Calculated properties

Task: estimate the r2SCAN+rVV10 result for the reaction Nb-O + H2S → Nb-SH + H-O of one molecule with one Nb-O bond in a-Nb2O5 (at one 1.83 Å bond picked for a low product, with the attacked Nb bonded to 5 O, and the leaving O to 2 Nb at an angle of 109° to the bond, in the product) (remark: a learned potential made the glass; other bonds change too; the attacked bond doesn't fully break).
Answer: distance of the departing oxygen atom from the attacked niobium atom 2.04 Å, Nb···S separation of the attacked centre and the guest molecule's S 2.46 Å, distance of the transferred hydrogen atom from the molecule's sulfur atom 2.97 Å and O···H distance (leaving atom to transferred atom) 0.98 Å

Task: estimate the r2SCAN + transition-state theory with a kT/h prefactor result for an O vacancy near the interface of SiO2 on a Si0.5Ge0.5(001) layer strained to the Si lattice (5.7 Å into the amorphous SiO2 from interface 1, total charge 0, reaction: Si-Si + HF → Si-F + H-Si) (remark: one path at one site in one model; the reactants have a lower arrangement; not checked against measurements).
Answer: common logarithm of the forward rate coefficient in s⁻¹, with zero-point correction, at 125 °C -0.6 and common logarithm of the forward rate coefficient in s⁻¹, with zero-point correction, at 400 °C 5.2

Task: estimate the GGA-PBEsol result for the band of the bend of OH bonded to Hf and Si (one mode per cell) at the reacting site after the step Hf-O-H* + TiCl4 → Hf-O-TiCl3* + HCl (earlier: HfCl4 binds at O-H and loses Cl as HCl, then H2O replaces the grafted group's Cl with OH, releasing HCl (three times)) on (101) surface of α-cristobalite SiO2 with 4.9 Q³ silanols/nm² (1.6 nm² cell) (remark: not checked against measurements; the product may have lower forms; rough, from few k-points).
Answer: in-plane infrared intensity Ix + Iy per cell 120 km/mol

Task: estimate the rev-vdW-DF2 result for the reaction Ta(NH2)I4* → Ta(NH2)I3* + I* on N-terminated ε-TaN(10-11).
Answer: magnitude of the imaginary vibrational wavenumber at the saddle point, slab kept rigid 40 cm^-1 and ZPE correction to the forward barrier 0.00 eV

Task: estimate the r2SCAN + defect scattering theory result for the complex formed by an interstitial N atom and a vacancy on the Al sublattice (N_i–V_Al) in ReAl6 (Cmcm) (vacancy on the 8e Al site, in a hole beside the vacant site) (remark: not checked against measurements; only the initial slope, as a whole at.% may add far less; another form may be the real one).
Answer: Tr(Δρ0)/(3c) (c → 0) 95.4 μΩ cm per at.%, a-axis residual resistivity per atomic percent in the dilute limit 145 μΩ cm per at.%, dρ_0,b/dc (c → 0) 75.1 μΩ cm per at.% and c-axis residual resistivity per atomic percent in the dilute limit 66.4 μΩ cm per at.%

Task: estimate the HSE06 on r2SCAN+rVV10 geometries result for 2H-stacked WSe2 (P63/mmc) in which antimony substitutes for 2.08% of the selenium atoms (impurity density 6.7×10²⁰ cm⁻³) (bulk layered crystal, periodic array of neutral dopants, at the undoped r2SCAN+rVV10 lattice, no spin-orbit coupling) (remark: not checked against measurements).
Answer: Fermi level position below the VBM in a rigid-band model of the undoped host with the same number of holes 0.295 eV and N(EF) of the undoped host with rigid bands at the same hole concentration 5.2e+21 per eV per cm³

Task: estimate the r2SCAN + Kubo-Greenwood on PBEsol geometries result for a random distribution of Si on the Al sublattice of NiAl (nickel monoaluminide) (Pm-3m) (11.8 per 100 lattice sites, or 24% of the Al sites, atoms at rest, averaged over directions).
Answer: residual resistivity ρ0 7.8 μΩ·cm and residual resistivity per unit defect concentration 0.66 μΩ cm per % of sites

Task: estimate the r2SCAN-D4/SMD//B3LYP-D4 with no outer waters result for the aqueous conversion of [La(H2PO4)2(H2O)7]⁺ (tricapped trigonal prismatic, singlet, ligand bound by 2 phosphoryl O, protonated at phosphoryl O ×4) to [La(H2PO4)2(H2O)6]⁺ (square antiprismatic, singlet, ligand bound by 2 phosphoryl O, protonated at phosphoryl O ×4) (balanced by liquid water; ligand, in any protonation state: phosphate) (remark: not checked against measurements).
Answer: standard Gibbs energy change (ΔG°, 25 °C) -4.6 kJ mol⁻¹

Q: What does GGA-PBEsol give for the band of the Si-O stretch of OH bonded to Si (the higher in wavenumber of 2 such; one mode per cell) at the reacting site before the step O-H* + Hf(NMe2)4 → O-Hf(NMe2)3* + HNMe2 on 4H-SiC(0001), with one OH on each top Si atom (1.0 nm² cell) (remark: an idealized termination)?
A: The harmonic frequency is 885 cm^-1.

Task: estimate the ωB97M-V/SMD//B3LYP-D4 with 12 explicit outer waters result for [CoBr(H2O)5]²⁺ dissolved in water (octahedral, singlet) (remark: a species may have a lower form).
Answer: combined IAO charge of all outer-sphere H2O molecules 0.82 e

Task: estimate the harmonic transition-state theory on RPBE//rev-vdW-DF2 result for the dissociation of adsorbed SiH2Cl2 into adsorbed SiH2Cl and Cl on the Si-terminated C54-TiSi2(111) surface precovered with 10.3 CH3/nm² (1.36 nm² cell) (remark: the surface itself rearranges; the layer rearranges into a higher form than its reference, and a lower one may exist; an adsorbed state may be short-lived; the layer has a lower arrangement that the search missed; the layer rearranges into a lower form than its reference; may include a further rebuilding of the surface; the barrier may be too low, as DFT didn't follow the whole path; may be too fast, as any rise to the separated fragments isn't counted).
Answer: log10 of the backward rate constant in site⁻¹ s⁻¹ at 300 °C and unit coverages 2.4

Task: estimate the r²SCAN result for an In atom (bonded to 6 O; 3.53 Å from the defect) (the higher in coupling of 2 such) at an O vacancy with one H 2.7 Å away (charge -1; as H on metal; the missing O was bonded to 1 In, 1 Ga and 1 Zn; the metals nearest to the vacant site are In at 1.3 Å, Ga at 1.6 Å, Zn at 2.7 Å, In at 3.1 Å and Ga at 3.4 Å) in a-InGaZnO4 (cooling rate 270 K/ps) (remark: such values missed their lab check, which had only other elements; a learned potential made the glass; metals trap two of the electrons, and in HSE06 such forms are almost never as stable as charge +1; the sign means little, as η is near 1).
Answer: ¹¹⁵In NMR quadrupolar coupling parameter C_Q -191 MHz and asymmetry parameter η of the electric field gradient tensor 0.94